DFT results

Q: What does r²SCAN+rVV10 give for an unsupported 6-cation-layer HfO₂ (100) slab cleaved from the monoclinic P21/c phase (2 HCl adsorbed on each surface per 27 Å² cell) (remark: not checked against measurements; sensitive to the arrangement of H; the k-mesh can miss a band edge)?
A: The ionisation energy I (mean of top and bottom faces) is 7.95 eV, the electron affinity χ (two-surface average) is 3.92 eV and the calculated electronic band gap (counting any surface states) is 4.0 eV.

Q: What does one-shot HSE06 on r²SCAN+rVV10 orbitals and geometries give for a free-standing Hf₀.₅Zr₀.₅O₂ slab (parent phase: polar orthorhombic Pca21, orientation: (111), cation layers: 5) (polar c axis, layer-by-layer Hf/Zr ordering, NH₂⁻ and H⁺ adsorbed on the positive and negative faces respectively, each at 1 per 45 Å²) (remark: not checked against measurements; sensitive to the arrangement of H; the k-mesh can miss a band edge)?
A: The ionization energy (IE) of the surface toward which the polarization points is 6.80 eV, the ionization energy of the negative polar surface is 6.59 eV, the EA (positive polar face) is 1.62 eV, the electron affinity of the negative polar surface is 1.40 eV and the calculated electronic band gap (counting any surface states) is 5.2 eV.